Simulation summary

Q: What does PBEsol give for Mn3Pt5 (P4/mmm) (remark: not the ground state)?
A: The volume is 14.4 Å³ per atom.

Task: estimate the PBEsol result for InAl2P2As (P3m1).
Answer: volume 22.8 Å³ per atom